Task: estimate the HISS result for a Hf vacancy neighboring W substituting for Hf (VHf–WHf) in monoclinic HfO₂ in P2₁/c, no. 14 (overall spin moment 0 μB when the defect charge is 0, 1 μB when it is -1) (remark: one charge is never the lowest (negative U); one vibration describes it poorly; such values missed their lab check).
Answer: effective phonon energy ħΩ in charge state 0, along the 0/-1 configuration coordinate 65 meV, Huang–Rhys factor S for relaxation in charge state -1 from the geometry of charge state 0 90 and effective phonon energy ħΩ in charge state -1, along the 0/-1 configuration coordinate 34 meV

Task: estimate the HSE06 ΔSCF on r2SCAN geometries result for an O atom (neighbours Zn at 1.94 Å (which has 4 O), In at 2.13 Å (5 O), In at 2.24 Å (5 O), In at 2.24 Å (6 O)) in amorphous ternary oxide containing indium and zinc in a mole ratio of 1 to 1 (non-defective cell, melt-quench realization 6) (remark: not checked against measurements; a learned potential made the glass).
Answer: O 1s BE shift vs. mean O BE of the defect-free film 0.38 eV

Task: estimate the HISS result for O_i point defect near the interface of a-Al₂O₃ on a-In₃GaZn₂O₈ (d = 5.6 Å from interface 1 into a-Al₂O₃, first shell: 1 Al / 1 O (charge 0), 3 Al (charge -2)) (remark: one site in one model; shallow levels aren't counted).
Answer: stable charge state at the VBM of amorphous In₃GaZn₂O₈ 0.00 e and q at EF = E_CBM of amorphous In₃GaZn₂O₈ -2 e

Q: What does r2SCAN molecular dynamics give for the recoil ejection of MoO4 from the surface of monolayer of MoS2, then modified (S replaced by 2 O: 11.5 per nm²) (MoO₄ with its shared ligands kicked outward normal to the surface, its Mo bonded to 2 surface O atoms and its O atoms making 3 bonds to surface Mo, Mo 1.85 Å under the uppermost atom, 1.40 nm², 0 K) (remark: not checked against measurements)?
A: The estimated outward kinetic energy Ek retained by MoO₃ after ejection by a recoil of 24.06 eV is 2.01 eV, the estimated outward kinetic energy Ek retained by MoO₃ after ejection by a recoil of 25.44 eV is 5.28 eV and the estimated outward kinetic energy Ek retained by MoO₃ after ejection by a recoil of 28.44 eV is 8.00 eV.

Task: estimate the PBEsol result for a single Cr adatom on bare MgO(100) (remark: the same calculation in r2SCAN+rVV10 missed its lab check on barriers).
Answer: lowest-barrier direction's hop activation energy 0.245 eV

Task: estimate the PBEsol result for a B monomer on Nb(110) (remark: the same calculation in r2SCAN+rVV10 missed its lab check on barriers; the adatom is metastable, as it's lower once it enters or rearranges the surface; it may sink or react before it hops).
Answer: lowest-barrier direction's hop activation energy 1.199 eV

Task: estimate the transition-state theory with Eckart tunneling on PW6B95-D3(BJ)//ωB97X-D3(BJ) result for the gas-phase protolysis RhF6 + HN(CH3)2 → Rh(N(CH3)2)F5 + HF (remark: the same calculation in ωB97M-V missed its lab check on rates; in ωB97M-V at 300 °C it's limited by collisions, so only an upper bound; needs a change of spin, so may be far slower; overstated, as the saddle lies below the reactants).
Answer: log₁₀ of the high-pressure limiting rate coefficient in cm³ molecule⁻¹ s⁻¹ for the quartet channel at 100 °C -9.4, log₁₀ of the high-pressure limiting rate coefficient in cm³ molecule⁻¹ s⁻¹ for the quartet channel at 200 °C -9.4, log₁₀ of the high-pressure limiting rate coefficient in cm³ molecule⁻¹ s⁻¹ for the quartet channel at 300 °C -9.3 and log₁₀ of the high-pressure limiting rate coefficient in cm³ molecule⁻¹ s⁻¹ for the quartet channel at 400 °C -9.3

Q: What does HISS give for V_O + H near the interface of a-HfO₂ on a-Al₂O₃ (0.9 angstroms inside the HfO₂ (amorphous) from interface 1) (remark: one site in one model; its depth differs with its charge; not checked against measurements)?
A: The Eb(H) at EF = EC of a-HfO₂ (vs. free H atom, Eb > 0 means bound) is 3.79 eV.

Q: What does r²SCAN give for an In atom (bonded to 6 O at 2.14 to 2.26 Å) in amorphous In-Zn oxide (In:Zn = 2:1) (defect-free, quenched sample 6) (remark: such values missed their lab check, which had only other elements; a learned potential made the glass; the sign means little, as η is near 1)?
A: The C_Q (e²qQ/h) of ¹¹⁵In is 173 MHz and the asymmetry parameter η of the electric field gradient tensor is 0.91.

Q: What does r2SCAN on HSE06 geometries give for O substituting for N neighboring Li substituting for Ga (ON–LiGa) in hexagonal GaN (charge 0, spin 1/2, about Cs symmetry, nucleus: N with 4 Ga at 1.95 Å, 3.0 Å from the atom with the most spin)?
A: The ¹⁴N quadrupole coupling constant e²qQ/h is 0.34 MHz and the atomic spin population (Voronoi partitioning) is 0.051 electrons.

Q: What does RPBE ΔSCF on r2SCAN+rVV10 geometries give for an O atom (bonded to S, and to Co of the surface) of intact adsorbed MeSO3H on bare Co(0001) (coverage 1.19 per nm²) (remark: not checked against measurements; at best metastable, as a reacted form is lower)?
A: The core-level O 1s binding-energy shift (relative to O bonded to S in gaseous MeSO3H, 1.43 Å from its heavy neighbour, after adding the adsorbate-free surface's work function) is -1.46 eV.

Q: What does DD-r2SCAN give for C substituting for O (CO) in ordered Hf₀.₅Zr₀.₅O₂ in Pc, no. 7 (at an O site coordinated by 2 Hf and 2 Zr (mean distance 2.19 Å), magnetic moment 1 μB in charge state -1 and 0 μB in charge state -2) (remark: one charge is never the lowest (negative U); such values missed their lab check)?
A: The ΔE_rel at q = -1, initial geometry q = -2 is 1.04 eV, the Huang–Rhys factor S for relaxation in charge state -1 from the geometry of charge state -2 is 28, the effective phonon energy ħΩ in charge state -1, along the -1/-2 configuration coordinate is 30 meV, the ΔE_rel at q = -2, initial geometry q = -1 is 1.07 eV, the Huang–Rhys factor S for relaxation in charge state -2 from the geometry of charge state -1 is 28 and the effective phonon energy ħΩ in charge state -2, along the -1/-2 configuration coordinate is 31 meV.